Calculated properties

| Crystal | Symmetry | Case | Theory | Remark | Energy of substitution [eV] |
|---|---|---|---|---|---|
| Ir7Ga | Fm-3m | Hg-on-Ga substitution (HgGa), 1 in every 4 substituted | PET-MAD-S 1.6 (machine-learned potential) | - | 2.33 |
| ZrSn4S6Se4 | P3m1 | Te-on-S substitution (TeS) (site 4 of 6), 1 in every 18 substituted | N12 | doubtful: it includes the strain energy of another functional's geometry | 0.51 |
| Zr2N2Se | P63/mmc | P-on-N substitution (PN), 1 in every 16 substituted | LDA | doubtful: it includes the strain energy of another functional's geometry | 4.40 |
| Y3InO | Pm-3m | Sn-on-In substitution (SnIn), 1 in every 8 substituted | WC | doubtful: it includes the strain energy of another functional's geometry | -0.24 |
| B₄NP₂As | Cm | zinc-on-boron substitution (next to 3 As and 1 P), substituted fraction x = 1/16 | r2SCAN | - | 2.39 |
| Ge11Si | C2 | As substituting for Ge (site 1 of 6), 1 in 44 | PBEsol | doubtful | 0.28 |
| anti-NiAs-type niobium mononitride | - | La-on-Nb substitution (LaNb), 1 in every 18 substituted | PBEsol | - | 2.10 |
| MgIn2SnAs4 | I-42m | Pb-on-In substitution (PbIn), 1 in every 10 substituted | LDA | doubtful: it includes the strain energy of another functional's geometry | 1.21 |
| TaMnB4 | P6/mmm | Cu-on-Mn substitution (CuMn), 1 in every 8 substituted | LDA | doubtful: it includes the strain energy of another functional's geometry | 2.01 |
| Sc5AlN6 | P-3m1 | Hf-on-Sc substitution (HfSc) (site 3 of 3), 1 in every 20 substituted | HSE06 | doubtful: it includes the strain energy of another functional's geometry | -0.39 |
| wurtzite CdS | P63mc | W substituting for Cd, 1 in 18 | MACE-MPA-0 (machine-learned potential) | - | 3.41 |
| ZrSnS3Se | C2/m | Sb-on-Sn substitution (SbSn) (next to 4 S and 2 Se), 1 in every 4 substituted | r2SCAN | - | 0.58 |
| delafossite copper(I) aluminate | R-3m | Se-on-Al substitution (SeAl), 1 in every 7 substituted | r²SCAN+rVV10 | - | 10.54 |
| Sn3Ge2Si2 | P1 | Al-on-Si substitution (AlSi) (next to 3 Ge and 1 Si), 1 in every 8 substituted | HSE06 | - | -0.07 |
| blue gold (AuIn2) | - | Hg-on-In substitution (HgIn), 1 in every 16 substituted | LDA | doubtful: it includes the strain energy of another functional's geometry | 0.38 |
| Nb2Mo2S3Se5 | P3m1 | Te-on-Se substitution (TeSe) (site 2 of 5), 1 in every 15 substituted | rVV10 | - | 0.61 |
| magnesium heptaboride (MgB7) | C2/m | Sr-on-Mg substitution (SrMg) (2-fold site), 1 in every 8 substituted | PBEsol | - | -1.04 |
| kesterite CZTSe | - | Sc-on-Sn substitution (ScSn), 1 in every 5 substituted | HSE06 | doubtful: it includes the strain energy of another functional's geometry | -2.19 |
| AgCu6 | R-3 | In-on-Ag substitution (InAg), 1 in every 4 substituted | r²SCAN+SOC | doubtful: it includes the strain energy of another functional's geometry | -0.32 |
| Ta2TiSi2C5 | P3m1 | N-on-C substitution (NC) (next to 4 Si), 1 in every 15 substituted | TM | doubtful: it includes the strain energy of another functional's geometry | -1.17 |
| Ni5CuGe2 | Pbam | Bi-on-Ge substitution (BiGe), 1 in every 8 substituted | MACE-MPA-0 (machine-learned potential) | - | 1.84 |
| CoNi2CuAl4 | R-3m | Fe-on-Ni substitution (FeNi), 1 in every 8 substituted | SevenNet-l3i5 (machine-learned potential) | - | 0.30 |
| Mo2P3 | P-6m2 | Te-on-P substitution (TeP) (6-fold site), 1 in every 21 substituted | r2SCAN | - | 3.34 |
| Cu2ZnAlTe4 | I-42m | Cl substituting for Te, 1 in 16 | LDA | doubtful: it includes the strain energy of another functional's geometry | -0.75 |